First-principles data

When a (0 1 0)-oriented orthorhombic V2FePt3 surface (Cmmm, orthorhombic) (17.0 Å slab) is calculated with r²SCAN+rVV10 (remark: not the ground state; doubtful), the magnetic moment per atom is 0.64 Bohr magnetons per atom.
When tetragonal Ga4GeSb2Te (I-42m, tetragonal) is calculated with MACE-MPA-0 (machine-learned potential), the enthalpy of formation is -0.17 eV atom⁻¹.
When bismuth incorporated on the titanium sublattice (BiTi) in anti-CdI2-type Ti2O (site fraction 1/18) is calculated with DFT (PBEsol), the DOS within ~0.4 eV of E_F is 0.514 states/eV per atom.
We ran TM on orthorhombic Ti4Al3 (Cmmm, orthorhombic) and found that its DOS within ~0.4 eV of E_F is 0.674 states/eV per atom.
We ran SevenNet-0 (machine-learned potential) on monoclinic Ti7Fe5Co (Cm, monoclinic) and found that its modulus of rigidity (Hill average) is 28.66 GPa, its VRH Young's modulus is 79.70 GPa, its max. Γ phonon freq. (computed cell) is 292.9 cm⁻¹, its E_mix (ref. Ti7Co6 and Ti7Fe6, both R-3m) is -3.125 meV/atom, its Poisson's ratio from the Hill-averaged bulk and shear moduli is 0.391 and its longitudinal wave velocity of the polycrystalline aggregate is 4.997 km/s.
When a sheet of Bi4Sb2S2Te7 (P1) (1 layer) is calculated with DFT (LDA), the calculated direct gap E_g,dir is 1.073 eV.
When In2Ga3AlSb6 (Pm) is calculated with HISS, the calculated width of the largest electronic gap close to E_F is 0.780 eV and the calculated ε(lowest unoccupied) − ε(highest occupied) is 0.780 eV.
When a (0 1 0)-oriented monoclinic ZnSnPSb surface (Cc, monoclinic) (8.4 Å slab) is calculated with hybrid DFT (HSE06), the ionization potential is 5.24 eV.
When a sheet of TiMoSe4 is calculated with WC, the DOS within ~0.4 eV of E_F is 0.618 states/eV per atom.
We ran DFT (PBEsol) on monoclinic CdBe2SeS2 (Cc, monoclinic) and found that its atomic volume is 18.0 Å³/atom.
When a (10-10)-oriented trigonal In2GaAs2Sb surface (P-3m1, trigonal) (3.4 Å slab) is calculated with vdW-DF2, the work function is 4.38 eV.
When CdAl4Sb3AsSe (Pm) is calculated with DFT (PBEsol), the enthalpy of formation is -0.26 eV atom⁻¹.
When W substituting for Hf (site 1 of 4) in TiHf4NbC6 (P3m1) (1 in 16) is calculated with MACE-MPA-0 (machine-learned potential), the energy of substitution is 1.84 eV.
We ran HSE06+D3(BJ) on monoclinic PdNb2Se5S (Cm, monoclinic) (remark: doubtful: it includes the strain energy of another functional's geometry) and found that its enthalpy of formation is -0.83 eV atom⁻¹.
We ran DFT (r2SCAN) on silicon incorporated on the antimony sublattice (Si_Sb) in tetragonal TiV5Sb2 (P-4m2, tetragonal) (site fraction 1/8) and found that its energy of substitution is -0.60 eV.
We ran AM05 on tetragonal Ba7GaBi2O2 (I4/mmm, tetragonal) (remark: doubtful: it includes the strain energy of another functional's geometry) and found that its enthalpy of formation is -1.41 eV atom⁻¹.
When a (1 1 0)-oriented cubic TaMo3 surface (Fm-3m, cubic) (11.2 Å slab) is calculated with EAM (force field), the γ_surf is 2.21 J/m².
We ran DFT (LDA) on a neutral barium vacancy (VBa) in orthorhombic BaAgSi (Immm, orthorhombic) (24-atom supercell) and found that its DOS within ~0.4 eV of E_F is 0.595 states/eV per atom.
We ran rev-vdW-DF2 on gallium incorporated on the chromium sublattice (GaCr) (4-fold site) in cubic Cr23C6 (Fm-3m, cubic) (site fraction 1/23) and found that its DOS within ~0.4 eV of E_F is 0.923 states/eV per atom.
When tetragonal U4Ir4GaSn (P4/m, tetragonal) is calculated with hybrid DFT (HSE06), the calculated band gap is 0.00 eV.
When tetragonal ScFe2Pt9 (P4/mmm, tetragonal) is calculated with MS1 (remark: not the ground state), the DOS within ~0.4 eV of E_F is 0.751 states/eV per atom, the electron spin polarization in an energy window around E_F is -8.13 % and the maximum spin magnetic moment on a single atom is 3.579 μB.
When tetragonal TaPd9In2 (I4/mmm, tetragonal) is calculated with DFT (PBEsol), the atomic volume is 15.4 Å³/atom.
We ran PET-OMat-S (machine-learned potential) on tetragonal MgPt2In (I4/mmm, tetragonal) and found that its modulus of rigidity (Hill average) is 51.78 GPa, its VRH Young's modulus is 137.7 GPa, its single-crystal elastic constant C11 is 184.1 GPa, its single-crystal elastic constant C12 is 90.04 GPa, its single-crystal elastic constant C13 is 120.9 GPa and its single-crystal elastic constant C33 is 189.7 GPa.
We ran DFT (LDA) on a (1 0 0)-oriented tetragonal BeCN2 surface (I-4m2, tetragonal) (5.9 Å slab) and found that its ionization potential is 6.15 eV.
When Zn substituting for Ge in cristobalite-like GeSe2 (I-42d) (25% Zn) is calculated with hybrid DFT (HSE06), the calculated width of the largest electronic gap close to E_F is 1.497 eV and the calculated ε(lowest unoccupied) − ε(highest occupied) is 1.497 eV. Measurements on undoped GeSe2 (amorphous) find an optical gap of 2.1 eV (298 K).
When molybdenum incorporated on the zirconium sublattice (MoZr) in rhombohedral Mg3ZrCu4 (R-3m, rhombohedral) (site fraction 1/4) is calculated with hybrid DFT (HSE06), the DOS within ~0.4 eV of E_F is 0.349 states/eV per atom.
We ran DFT (PBEsol) on rhombohedral CaYSe2 (R-3m, rhombohedral) and found that its DOS within ~0.4 eV of E_F is 0.357 states/eV per atom.
We ran DFT (PBEsol) on a (11-20)-oriented rhombohedral Fe2Co3Ni2 surface (R3m, rhombohedral) (4.9 Å slab) and found that its DOS within ~0.2 eV of E_F is 1.194 states/eV per atom, its electron spin polarization in an energy window around E_F is -65.67 % and its maximum spin magnetic moment on a single atom is 2.955 μB.
When gold incorporated on the copper sublattice (AuCu) (site 1 of 4) in triclinic Pt5Cu4 (P1, triclinic) (site fraction 1/16) is calculated with r²SCAN+D3(BJ)-ATM (remark: doubtful: it includes the strain energy of another functional's geometry), the energy of substitution is 0.39 eV.
When a (0 0 1)-oriented orthorhombic Nb8Fe surface (Fmmm, orthorhombic) (20.5 Å slab) is calculated with hybrid DFT (HSE06), the DOS within ~0.2 eV of E_F is 0.791 states/eV per atom.
When manganese incorporated on the vanadium sublattice (Mn_V) in B2 VRu (Mn doping level: 6.25%) is calculated with DFT (r2SCAN) (remark: doubtful: the cells may differ in a second way, such as a distortion that only some of them made, so their differences needn't come from the stated change), the mean distance between the dopant and its 8 nearest neighbours is 2.637 Å.
When the (010) surface of BeCdHgTe3 (Cm) (4.3 Å film) is calculated with PET-MAD-S 1.6 (machine-learned potential), the γ_surf is 0.21 J/m².